## 4H-carborundum, C–P defect pair (C_i–P_Si), 4H polytype, charge +1, spin 1, on the hexagonal site of Si, about Cs symmetry, nucleus: P with 4 C at 1.70 to 1.82 Å, part of the defect, 2.61 Å from the atom with the most spin
hybrid DFT (HSE06) results
remark: the isotropic part lacks core polarization
³¹P Fermi contact hyperfine constant: 158 MHz
³¹P dipolar HFC A_dip (A∥ = A_iso + 2A_dip): 10.1 MHz

## gaseous Mo(iPrCp)H⁻, sextet, anion of: hydrido(isopropylcyclopentadienyl)molybdenum
ωB97X-D3(BJ) results
remark: a ground state's spin is unsure
Hirshfeld charge on Mo: -0.15 e
Hirshfeld charge on the isopropylcyclopentadienyl ligand: -0.57 e
Hirshfeld net atomic charge of the lone H substituent at the central Mo: -0.27 e
Hirshfeld atomic spin population of molybdenum: 4.52
Hirshfeld spin population on the isopropylcyclopentadienyl ligand: 0.42
Hirshfeld spin population of the monatomic H ligand on the central Mo: 0.06

## single Cu adatom on the Mo_0.75Zr_0.25 top layer of Mo(110)
DFT-PBEsol results
remark: the same calculation in r2SCAN+rVV10 missed its lab check on metal adatoms; the added element's arrangement is assumed
energy change on adsorbing an isolated atom on the surface (negative if bound): -3.891 eV

## Ti(0001) with 0.8 I per nm² on its terrace, etch step *TiI2 + *I → TiI3(g) (the Ti is an adatom, and takes I from the terrace), 1.19 nm² cell
transition-state theory on r2SCAN+rVV10 results
remark: not checked against measurements; a higher saddle may lie on the way; r2SCAN+rVV10's magnetism here may be an artefact; the products lie above the transition state
log10 of the rate constant for crossing the barrier (in s⁻¹) at 25 °C: 11.2
log10 of the rate constant for crossing the barrier (in s⁻¹) at 250 °C: 11.7
log10 of the rate constant for crossing the barrier (in s⁻¹) at 600 °C: 12.0

## monoclinic HfO2(001) film on an amorphous SiO2 substrate, Hf atom (bonded to 7 O at 2.00 to 2.22 Å; 2.6 Å from the defect's centre; 1.5 Å into the monoclinic HfO2 from the interface) at interstitial H (charge +1; 0.4 Å into the amorphous SiO2 from the interface) in a stack
HSE06 ΔSCF results
remark: atoms' shifts narrowly missed their lab check; one small model of the interface; the frozen core made Hf's shifts 21% too large in test molecules
Hf 4f CLS vs. the same atom with the defect absent: 0.79 eV

## Ca-substituted polar orthorhombic Hf0.5Zr0.5O2 with Ca on 6.25% of cation sites and 3.12% of the O sites vacant to compensate it, (001) thin film under +2% epitaxial strain, equal biaxial, one Hf15Zr15Ca2O62 SQS supercell, single-domain, Cartesian 1 along the longest lattice vector of the polar cell, 3 along +P with fluorite as the zero of polarization
DFT-PBEsol results
remark: not checked against measurements
C11: 250 GPa
C22: 331 GPa
C33: 328 GPa
C23: 105 GPa
C13: 81 GPa
C12: 80 GPa

## Sc/Ta co-doped orthorhombic Pbcn HfO2 with 6.25% Sc and 6.25% Ta on the cation sites, no applied stress, one SQS realization with cell contents Hf28Sc2Ta2O64
DFT (LDA) results
remark: not checked against measurements
relative energy with respect to the ferroelectric Pca2_1 phase: 111.9 meV per formula unit

## the gas-phase dissociative ionization e⁻ + AlPhCl → AlPh⁺ + Cl + 2 e⁻
B2GP-PLYP-D3(BJ)//ωB97X-D3(BJ) results
remark: not checked against measurements
thermodynamic energy threshold E_thr at 0 K: 11.09 eV

## (111) face of silicon with one chlorine atom bonded to each outermost atom, recoil ejection of SiCl from the surface, kick 50° from the outward normal at a random open azimuth to the group SiCl as a whole, which has 3 Si-Si bonds to the surface and whose Si lies 2.06 Å below the highest atom, 1.15 nm² cell at 0 K
PBEsol on r2SCAN geometries results
remark: the same calculation in r2SCAN missed its lab check on differences between elements' cohesive energies
frozen-fragment dissociation energy for loss of neutral SiCl: 5.94 eV

## defect-pyrochlore CdZrO3, stress-free, space group Fd-3m
HSE06 on r2SCAN+rVV10 geometries results
remark: not checked against measurements; the defect-pyrochlore cell is probably only metastable; the defect-pyrochlore cell's phonons weren't tested
calculated electronic band gap: 0.73 eV

## free-standing brookite TiO2 nanosheet with (100) faces and 6 cation layers, indexing cell 9.2 × 5.4 × 5.1 Å, biaxial strain: -2%, adsorbates: none
r2SCAN+rVV10 results
remark: not checked against measurements
separation of cation layers 1 and 2 (layer 1 outermost, mean of the two faces): 2.344 Å
separation of cation layers 2 and 3 (layer 1 outermost, mean of the two faces): 2.269 Å
separation of cation layers 3 and 4 (layer 1 outermost, mean of the two faces): 2.400 Å

## zirconium(III) nitride (Fm-3m, No. 225), Co interstitial defect (Co_i)
PBEsol on r2SCAN geometries results
remark: not checked against measurements
solution energy of Co relative to bulk Co: 5.80 eV

## amorphous ZrO2/amorphous Al2O3 heterostructure, Al atom (bonded to 5 O at 1.83 to 1.95 Å; 4.4 Å from the defect's centre; 1.0 Å into the amorphous Al2O3 from the interface) at interstitial H (charge +1; 2.2 Å into the amorphous Al2O3 from the interface) in a stack
hybrid DFT (HSE06) results
remark: one small model of the interface; includes a wider rearrangement of the stack
q_IAO(Al) in the ground state: 1.27 e

## Si0.5Ge0.5(100), with OH on each dimer's Si and H on its Ge, on alternate sides of the row, etch step (*Ge)(*GeH)(*Si)Si(OH) + HCl(g) → (*Ge)(*GeH)(*Si)SiCl + H2O(g) (HCl replacing OH), at the Si that starts bonded to O at 1.66, Si at 2.36, Ge at 2.40 and Ge at 2.47 Å, whose 1.66 Å bond breaks, 1.22 nm² cell
RPBE//r2SCAN+rVV10 results
remark: not checked against measurements; one random arrangement of the alloy
E_ads = E(surface + reactant) − E(surface) − E(reactant): -0.15 eV
reaction energy ΔE_r (free reactants → free products): -0.23 eV
reaction energy before product desorption (relative to isolated reactants): -0.10 eV
E_des of the gaseous product: -0.14 eV

## a-In–Ga–Zn–O with cation ratio In:Ga:Zn = 4:2:3, O atom (bonded to 1 Ga and 3 Zn; 3.26 Å from the defect) at interstitial H (charge +1; as a hydroxyl; nearest metals Zn at 2.3 Å, Zn at 2.4 Å, In at 2.7 Å, In at 2.8 Å and Ga at 2.9 Å)
HSE06 on r2SCAN geometries results
remark: such values missed their lab check; a learned potential made the glass; the structure isn't a minimum in HSE06; includes a lasting rearrangement of the glass
¹⁷O C_Q: 3.55 MHz

## pristine ruthenium (0001) substrate, surface Ru atom (bonded to 9 Ru, and to O of the adsorbate; level with the adsorbate-free surface's top heavy atom) beside reacted HCOOH (split into CHO2 (on Ru) and H (on Ru)), surface coverage 0.99 nm⁻²
RPBE ΔSCF on r2SCAN+rVV10 geometries results
remark: other products may be lower
binding energy of the Ru 3d5/2 photoemission line (zero at the Fermi level, calibrated using one measured line): 279.85 eV
binding energy offset of the ruthenium 3d5/2 photoemission peak from the substrate's own peak: -0.15 eV

## CH2CCCHCHCH adsorbed on the Al/Ir-terminated IrAl(110) surface
r2SCAN+rVV10//rev-vdW-DF2 results
remark: the same calculation in rev-vdW-DF2 missed its lab check
formation energy referenced to gas-phase CH4 and H2: 7.09 eV

## cyclic adsorbate cyclo[C(CHC)CCHCHCH] on a Rh(211) slab
RPBE//rev-vdW-DF2 results
remark: the same calculation in rev-vdW-DF2 missed its lab check
formation energy referenced to gas-phase CH4 and H2: 9.33 eV

## reaction Cu(hfac)(vtms)(g) + 3 AlH3(N(CH3)3)(g) → CuAl2(s) + AlH2(hfac)(g) + vtms(g) + 3 N(CH3)3(g) + 7/2 H2(g), hfac: hexafluoroacetylacetonate, vtms: vinyltrimethylsilane, SiC5H12
ωB97M(2) with measured sublimation enthalpies and rev-vdW-DF2's formation energy of the solid results
remark: the same calculation in ωB97M-V missed its lab check
reaction enthalpy at 298 K: -0.76 eV

## amorphous InGaZnO4 (cooled at 3 K/ps), O atom (bonded to 2 In and 2 Zn at 2.03 to 2.39 Å), defect-free, quenched sample 8
HSE06 on r2SCAN geometries results
remark: such values missed their lab check; a learned potential made the glass
¹⁷O C_Q: 2.38 MHz

## reaction Ir(MeCp)(cod)* → Ir(cyclo[CCH2CH2CHCHCH2CH2CH])(MeCp)* + H* on Ir(111) precovered with 0.6 (MeCp) per nm², 1.61 nm² cell, cod: 1,5-cyclooctadiene
harmonic transition-state theory on rev-vdW-DF2 results
remark: this method missed its lab check on clean surfaces' barriers; may be too fast, as any rise to the separated fragments isn't counted
log10 k_fwd (s⁻¹) at 200 °C: 7.8
log10 k_fwd (s⁻¹) at 300 °C: 8.4
log10 k_fwd (s⁻¹) at 400 °C: 8.9

## polar orthorhombic (Pca21) ZrO2 with Ni on 6.25% of the cation sites and compensating vacancies on 3.12% of the O sites, stress-free, one quasi-random Zr30Ni2O62 cell, single domain, axis 1 the long one and 3 along the polarization as counted from fluorite
DFT (LDA) results
remark: not checked against measurements; the gap is narrow, which makes responses unsure
piezoelectric tensor component d33: -1.9 pm/V
piezoelectric tensor component d31: 6.8 pm/V
piezoelectric tensor component d32: -5.0 pm/V
piezoelectric tensor component d15: 3.4 pm/V
piezoelectric tensor component d24: 15.8 pm/V
substrate-clamped piezoelectric response d33,f along c: -1.74 pm/V

## reaction Ta(CH3)3Cl2(g) + 7 SiH4(g) → TaSi2(s) + 3 SiH3CH3(g) + 2 SiH3Cl(g) + 13/2 H2(g)
CCSD(T) with measured sublimation enthalpies and rev-vdW-DF2's formation energy of the solid results
reaction enthalpy at 298 K: -3.91 eV

## SiH3SiH2SiH2 dissociation into SiH2SiH2 and SiH3 on the Si-terminated (011) surface of MnP-type RhSi (lattice axes b < a < c)
rev-vdW-DF2 results
remark: this method missed its lab check
activation energy (E_a) relative to the adsorbed reactant state: 0.60 eV